Simulation summary

[transition-state theory on HSE06-D3(BJ)//r2SCAN+rVV10] amorphous SiO2 with a methylated surface, used as a model of SiOCH, having 2.8 Si-CH3 and 1.4 OH per square nanometer, bis(ethylcyclopentadienyl)ruthenium adsorbed on a full inhibitor layer of (tert-butyl)(dimethylamino)dimethylsilane (bound by SiMe2(tBu)(NMe2) + H* → SiC6H15* + C2H7N; 0.7 per nm²), 1.45 nm² cell, gas at 10 Pa (remark: not checked against measurements; one patch of a glass that a learned potential made; the slab may have a lower form; with estimated vibrations): log10 of the equilibrium fractional coverage by the intact molecule at 250 °C, ignoring reactions = -6.4